## NiRu2PtAl4 [R-3m, rhombohedral]
DFT (r2SCAN) results
volume-specific absorption cross-section σ_abs/V of a small sphere in H₂O (400–700 nm): 19 μm²/μm³
volume-specific absorption cross-section σ_abs/V of a small sphere in H₂O (700–1350 nm): 6.8 μm²/μm³

## YNi4Ge [Cmmm, orthorhombic]
DFT (r2SCAN) results
compression modulus: 162 GPa

## BaLa(BO3)2 [C2/c, monoclinic]
DFT (r2SCAN) results
stiffness coefficient c11: 96.1 GPa
stiffness coefficient c12: 82.9 GPa
stiffness coefficient c13: 51.9 GPa
stiffness coefficient c22: 123 GPa
stiffness coefficient c23: 30.8 GPa
stiffness coefficient c33: 121 GPa

## Ba4Se2BrCl [P2/m]
r²SCAN+rVV10 results
5p orbital population per Ba atom (occupied states): 5.9
DOS-weighted average of E − EF over occupied Ba 5p states: -14.95 eV
4p orbital population per Se atom (occupied states): 5.4
DOS-weighted average of E − EF over occupied Se 4p states: -3.96 eV
4p orbital population per Br atom (occupied states): 5.7
DOS-weighted average of E − EF over occupied Br 4p states: -6.39 eV

## RhPtAuIn [Pmmm]
DFT (r2SCAN) results
DOS(EF): 0.82 per eV per atom

## SnClF3 [R-3]
hybrid DFT (HSE06) results
calculated energy gap: 3.8 eV

## La2YSe4 [Cmcm]
r²SCAN+rVV10 results
average La Bader charge: 1.72 e
average Y Bader charge: 1.94 e
average Se Bader charge: -1.34 e

## Li2SnGeBr6 [R3]
r²SCAN+rVV10 results
formation enthalpy: -1.1 eV per atom

## HoRuGe [Pnma]
DFT (r2SCAN) results
reflectance (λ = 450 nm): 46 %
reflectance (λ = 550 nm): 46 %
reflectance (λ = 633 nm): 49 %
reflectance (λ = 650 nm): 50 %

## LaIrPd2Al4 [R-3m, rhombohedral]
DFT (r2SCAN) results
ε2^inter(3 eV): 8.4
ε2^inter(5 eV): 7.8

## Ba2Ca3Sb4 [P2_1/c, monoclinic]
r²SCAN+rVV10 results
hole effective mass along the b axis: 0.48 m_e
effective hole mass along the crystallographic c axis: 0.74 m_e
hole effective mass along a*: 3.5 m_e

## MgNiGa [Imma, orthorhombic]
DFT (r2SCAN) results
plasma frequency: 4.80 eV
Fermi-surface rms average of vF: 6.53 ×10⁵ m/s
electrical resistivity times electron MFP: 15.1 ×10⁻¹⁶ Ω m²
min. plasma freq.: 3.68 eV
largest principal plasma frequency: 5.78 eV
ρλ product along the best axis: 11.0 ×10⁻¹⁶ Ω m²